First-principles data

| crystal | system | theory | E$_{kin}$,⊥(MoO) at t = 86.98 fs [eV] | E$_{kin}$,⊥(MoO) at t = 107.1 fs [eV] | E$_{kin}$,⊥(MoO) at t = 129.14 fs [eV] | E$_{kin}$,⊥(MoO) at t = 153.56 fs [eV] | E$_{kin}$,⊥(MoO) at t = 179.08 fs [eV] | E$_{kin}$,⊥(MoO) at t = 206.17 fs [eV] |
|---|---|---|---|---|---|---|---|---|
| single-layer MoS$_2$ in which S has been replaced by O at a density of 8.6 per square nanometre | recoil ejection of MoO from the surface, outward-normal kick to the whole MoO group incl. shared ligands, 3 Mo-S, 2 Mo-O and 2 O-Mo bonds to the surface, Mo 1.63 Å below the highest atom, 1.40 nm² cell, 0 K, one trajectory, 18.8 eV recoil | r²SCAN molecular dynamics | 4.05 | 2.92 | 2.64 | 2.31 | 2.14 | 1.99 |